compound, system, method, remark, result
HI* + O* → OH* + I* on an Al-terminated Ni2Al3(10-11) slab, -, optB88-vdW//rev-vdW-DF2, not checked against measurements, ΔEr (each adsorbed species calculated separately) -1.42 eV
otherwise H-saturated Ge(001)(2×1), "reaction Si2Cl6(g) → SiCl3* + SiCl3* (dissociative adsorption) at the two atoms of one dimer (bare Ge and bare Ge), 2.56 nm² cell", HSE06-D3(BJ)//r²SCAN+rVV10 with a ωB97M-V cluster correction, not checked against measurements; other bonds change too, E(product) − E(separated reactants) -2.74 eV